{"formula": "orthorhombic AuScBaTe3", "sg": "Cmcm", "case": "substitutional Se impurity at the Te site (3-fold site), substitution level 1/18", "xc": "MGGAC", "calculated widest gap near the Fermi level [eV]": 0.807, "calculated gap between filled and empty levels [eV]": 0.807}